DFT results

According to HISS, a Pb_Bi center (7-fold site) in Bi5HfLa3 (No. 193) (5% Pb) has a density of states within about 0.4 eV of the Fermi level of 0.251 states/eV per atom. According to rev-vdW-DF2, the (11-20) face of BiInAu (No. 186) (9.0 Å film) (remark: doubtful: it includes the strain energy of another functional's geometry) has a surface energy of 0.45 J/m².